Simulation summary

1. RhCl(CO)2* → RhCl(CO)* + CO* on Al/Rh-terminated RhAl(110) with 15.8 Rh/nm² preadsorbed, 1.01 nm² of surface per periodic cell: harmonic transition-state theory on rev-vdW-DF2 (remark: this method missed its lab check on clean surfaces' barriers; the surface itself rearranges; may be too fast, as any rise to the separated fragments isn't counted) log10 of the forward rate constant in s⁻¹ (200 °C) 10.7, log10 of the forward rate constant in s⁻¹ (300 °C) 11.1, log10 of the forward rate constant in s⁻¹ (400 °C) 11.4, log10 of the reaction probability per collision from the gas (300 °C) 0.0
2. ring cleavage of surface-bound cyclo[CCCHCHCCHCHCH] to give the open-chain species CHCHCCCHCHCCH* on Rh(100): harmonic transition-state theory on r2SCAN+rVV10//rev-vdW-DF2 (remark: the same calculation in rev-vdW-DF2 missed its lab check on barriers) log10 of the forward rate constant in s⁻¹ (200 °C) 4.6, log10 of the forward rate constant in s⁻¹ (300 °C) 6.2, log10 of the forward rate constant in s⁻¹ (400 °C) 7.3, log10 of the backward rate constant in s⁻¹ (300 °C) -5.0